Simulation summary

Within r2SCAN+rVV10, a freestanding ZrO2 membrane with (011) faces and 8 cation layers, derived from the monoclinic P21/c polymorph (each face with 1 extra O in peroxide form per 38 Å² surface cell) (remark: not checked against measurements) is found to have a mean bond length of peroxide O bound to 3 cations (at the surface) of 2.33 Å and a mean Bader charge of peroxide O bound to 3 cations (at the surface) of -0.76 e.

a substrate-free HfO2 film 5 cation layers thick, cut parallel to the (101) plane of the tetragonal P42/nmc crystal (indexed with a = 3.6 Å, b = 3.6 Å, c = 5.2 Å, O adatoms in a peroxo configuration, 4 per 45 Å² cell on each face) was studied in r2SCAN+rVV10 (remark: not checked against measurements; the film left that phase as it relaxed, and what it became depends on the search), where its mean bond length of peroxide O bound to 3 cations (at the face with the lower vacuum level) equals 2.22 Å and its mean Bader charge of peroxide O bound to 3 cations (at the face with the lower vacuum level) equals -0.75 e.